DFT results

* HfZrCu2Ga2 (P-6m2), P-6m2 site ordering, fraction of unlike pairs = 75%: r2SCAN+rVV10 (remark: doubtful: the cells may differ in a second way, such as a distortion that only some of them made, so their differences needn't come from the stated change) energy relative to the P-6m2 order with 50% unlike pairs -12.35 meV/atom